Y4As3Te in Pm-3m was studied in r2SCAN meta-GGA, where its formation energy equals -1.74 eV/atom.
the titanium vanadium boride TiVB3 in Pmma was studied in r2SCAN meta-GGA, where its net spin moment equals 0.00 μ_B/atom.
Within r2SCAN meta-GGA, Sr2Fe3CuAs4 in P42/mcm (remark: the magnetic order is undecided) is found to have a net spin moment of 0.00 μ_B/atom.
the lutetium yttrium indium oxide LuY2In3O9 in P63cm was studied in HSE06 hybrid DFT, where its calculated E_gap equals 3.51 eV.
The (121) surface of Pd4Al in I4/m (slab: large) was studied in RPBE, where its H adsorption energy (RPBE) equals -0.33 eV, its O adsorption energy (RPBE) equals 0.71 eV and its ΔE_H* − ΔE_O* (RPBE) equals -1.04 eV.
KScTe2 in I4/mcm was studied in HSE06 hybrid DFT, where its calculated E_gap equals 2.09 eV.
the calcium lutetium oxide CaLu2O4 in Cmcm was studied in r2SCAN meta-GGA, where its G-modulus equals 70 GPa and its elastic modulus equals 180 GPa.
Experimentally, TiBi12O20 (I23) has a band gap of 3.1 eV (sillenite, single crystal). Within HSE06 hybrid DFT, sillenite TiBi12O20 is found to have a calculated E_gap of 3.53 eV.
Sn5In6Ni6Co3Rb2 in R3m was studied in r²SCAN+rVV10, where its elongation of the Wulff shape equals 1, its degree of flatness of the equilibrium particle shape equals 5.53, its Wulff area ratio A_{hkl}/A_total for the dominant form equals 75 %, its average surface energy of the equilibrium crystal shape equals 0.38 J/m^2, its formation energy E_f of 5 nm NPs equals -0.060 eV/atom and its sphericity of the equilibrium crystal shape equals 0.59.
Y2ScPd3 intermetallic in Cmcm was studied in r2SCAN meta-GGA, where its bulk modulus B equals 94 GPa.
Interstitial H in Lu3HfCo7Ga in R3m was studied in r2SCAN meta-GGA, where its binding energy of an extra hydrogen atom to the host lattice equals 0.15 eV, its ΔV_rel(H_i) equals 5.2 Å³, its total magnetic moment of the cell with one extra H atom relative to the pristine cell equals 0.83 μB and its decrease in total magnetic moment on adding one H atom equals -0.83 μB.
Measurements on NiTe (P63/mmc) find a formation enthalpy of -8.52 kcal/mol (NiAs type, 298 K). Within r2SCAN meta-GGA, NiAs-type NiTe in P63/mmc is found to have a formation energy of -0.15 eV/atom.